Calculated properties

DD-PBE0 on HSE06 geometries predicts that Mg on Ge's site in diamond-cubic Ge [Fd-3m] (at the measured lattice, charge -1, spin 1/2, about Cs symmetry, nucleus: Ge with 3 Ge at 2.42 Å and 1 Mg at 2.57 Å, with the most spin) (remark: not fully relaxed; probably depends on the cell's size; sensitive to the k-mesh; the isotropic part lacks core polarization) has an isotropic ⁷³Ge hyperfine coupling a of -11.9 MHz and an axial ⁷³Ge hyperfine coupling b (A∥ = a + 2b) of -8.90 MHz.